Computed values

Formula & Symmetry & Case & Method & Remark & Result \\
\hline
HfZrO$_{4}$ & No. 7 & sulfur substituting for oxygen, O site, CN = 2 Hf + 2 Zr, ⟨d⟩ = 2.19 Å, M = 1 μB (q = +5) and 0 μB (q = +4), metastable geometry for q = +5 & r2SCAN & it has rearranged away from the named sites; one charge is never the lowest (negative U); an unsure charge correction; one charge would lose its carrier to a band; a lower structure may be missing; such energies were too low in their lab check & vertical emission energy for radiative electron capture at charge state +5 4.11 eV \\
3C-SiC & F-43m & vacancy of C, net spin 0 μB at charge +2 and 1 μB at charge +1 & HISS & such values missed their lab check & vertical emission energy for radiative electron capture at charge state +2 0.11 eV; vertical absorption energy for exciting an electron from the defect at charge +1 to the conduction band 1.34 eV; vertical emission energy for radiative hole capture at charge state +1 1.42 eV; vertical absorption energy for exciting a valence band electron to the defect at charge +2 2.65 eV \\